Computed values

## loss of one H atom from adsorbed CH₃C(CH)O to the Co(0001) surface, leaving CH₃C(C)O* and H*
RPBE//rev-vdW-DF2 results
remark: not checked against measurements
reaction energy with each species adsorbed separately: 0.12 eV

## surface reaction SiCl* + H* → HCl* + Si* on the Ir(111) surface
RPBE//rev-vdW-DF2 results
remark: not checked against measurements
reaction energy with each species adsorbed separately: 1.90 eV

## the reaction CH4* → CH3* + H* on Hf/N-terminated HfN(100)
optB88-vdW//rev-vdW-DF2 results
remark: not checked against measurements; the program warned about an electronic state
reaction energy with each species adsorbed separately: -0.34 eV

## cyclo[CH(SiCl)CHCHCHCH]* → cyclo[CH(Si)CHCHCHCH]* + Cl* on Ni-terminated δ-Ni₂Si(100) (axes b < a < c)
rev-vdW-DF2 results
remark: not checked against measurements
reaction energy with each species adsorbed separately: -0.34 eV